Computed values

[DFT (LDA)] Ga₃P₅Sb₂ (space group R3m): heat of formation = -0.1 eV per atom
[PET-MAD-S 1.6+D3(BJ) (machine-learned potential)] Bi₂S₃Sb₂Te₃ (space group Cm): heat of formation = -0.3 eV per atom